Calculated properties

We ran HSE06 hybrid DFT on Rh4Sc5Zr [P4/mmm, No. 123] and found that its calculated bandgap is 0.00 eV.
We ran HSE06 hybrid DFT on a (100)-oriented O4RuTa surface [I41md, No. 109] (10.2-Å-thick slab) (remark: doubtful: it includes the strain energy of another functional's geometry) and found that its specific surface energy is 1.25 J m-2.
When Li substituting for Sn in RhSn2 [I4/mcm] (1 in 16) is calculated with HSE06 hybrid DFT (remark: doubtful: it includes the strain energy of another functional's geometry), the substitution energy is -0.11 eV.
When the neutral V_Zn defect (site 2 of 4) in MgO8Zn7 [C2, No. 5] (32-atom supercell, referenced to the pure elements) is calculated with r2SCAN meta-GGA, the E_form is 6.20 eV.
When the (0001) surface of Sc3Zr [P63/mmc] (5.1 Å film) is calculated with DFT (PBEsol), the electronic DOS in a window of about ±0.2 eV centered on the Fermi energy is 1.827 states/eV per atom.
When IrNi5 [Amm2, No. 38] is calculated with r2SCAN+rVV10, the electronic DOS in a window of about ±0.4 eV centered on the Fermi energy is 1.292 states/eV per atom, the spin polarisation near the Fermi level is -63.74 % and the max. atomic spin moment ms is 0.889 Bohr magnetons.
When the (100) surface of Lu2TlF7 [Cmmm] (10.3 Å film) is calculated with HSE06 hybrid DFT, the specific surface energy is 0.37 J m-2.
When Ag3PdSb4Sr2 [P-4m2, No. 115] is calculated with r2SCAN+SOC, the electronic DOS in a window of about ±0.4 eV centered on the Fermi energy is 0.364 states/eV per atom.
When a sheet of Bi2Se2Te is calculated with N12-SX, the calculated widest gap in the density of states around EF is 1.559 eV and the calculated HOMO-LUMO energy gap ΔEHL is 1.559 eV.
We ran rMS-RPBEl on the neutral Y_Zr defect in Mo4YZr [F-43m, No. 216] (24-atom supercell, referenced to the pure elements) and found that its E_form is 0.85 eV.
When the neutral He_i defect in AgLaOSe [P4/nmm, No. 129] (32-atom supercell, referenced to the pure elements) is calculated with HSE06 hybrid DFT (remark: doubtful: it includes the strain energy of another functional's geometry), the E_form is 1.05 eV.
When a (110)-oriented antifluorite lithium sulfide surface [Fm-3m, No. 225] (22.1-Å-thick slab) is calculated with SevenNet-0 (machine-learned potential), the specific surface energy is 0.44 J m-2.
When a 2D slab of Hf2S6Sn [P-31m, No. 162] (N = 2 layers) is calculated with HSE06+D3, the calculated smallest valence-to-conduction band gap at the same k-point is 2.061 eV and the orientationally averaged effective hole mass (harmonic average) is 0.341 m₀.
We ran PET-OMat-S (machine-learned potential) on the neutral Ir_Ni defect in Ir9NiW2 [P4/mmm, No. 123] (48-atom supercell, referenced to the pure elements) and found that its E_form is 0.13 eV.
When a (100)-oriented AlGaSe4Sr surface [P4/nbm, No. 125] (15.3-Å-thick slab) is calculated with DFT (PBEsol), the ionization energy is 6.04 eV.
We ran r2SCAN meta-GGA on the Hg_Al defect (site 3 of 3) in Al3GaInSb5 [P1, No. 1] (1 in every 9 substituted) (remark: doubtful) and found that its substitution energy is 1.08 eV.
When the N_O defect in CCdFKO3 [P-6c2, No. 188] (1 in every 18 substituted) is calculated with r2SCAN meta-GGA, the total magnetization of the cell is 1 Bohr magnetons and the max. atomic spin moment ms is 0.404 Bohr magnetons.
We ran DFT (PBEsol) on a neutral S vacancy (5-fold site) in BaCaZnS3 [Cmcm] (36-atom cell, from the pure elements) and found that its E_form is 3.25 eV.
We ran r2SCAN meta-GGA on CaMgN3Ta [P21/m, No. 11] and found that its E_form is -1.37 eV/atom.
When Ag7AuSn [Imm2, No. 44] is calculated with PBEsol+D3(BJ), the electronic DOS in a window of about ±0.4 eV centered on the Fermi energy is 0.275 states/eV per atom.
We ran DFT (PBEsol) on the neutral V_Mg defect (site 2 of 4) in In2Mg9Sn [P4/mmm, No. 123] (24-atom supercell, referenced to the pure elements) and found that its E_form is 0.87 eV.
We ran N12 on S substituting for As (site 4 of 7) in In8PAs7 [Cm] (1 in 21) (remark: doubtful: it includes the strain energy of another functional's geometry) and found that its substitution energy is -0.08 eV.
We ran DFT-LDA on the neutral Ga_N defect (next to 2 Al and 2 Ga) in Al2GaN3 [I-4m2, No. 119] (54-atom supercell) (remark: doubtful: the moment doesn't fit the electron count, so bands are partly filled on this k-mesh) and found that its total magnetization of the cell is 1.311 Bohr magnetons and its max. atomic spin moment ms is 0.525 Bohr magnetons.
We ran HSE06 hybrid DFT on the (11-20) surface of Ti2CSb [R-3m] (6.4 Å film) (remark: doubtful: it includes the strain energy of another functional's geometry) and found that its specific surface energy is 1.71 J m-2.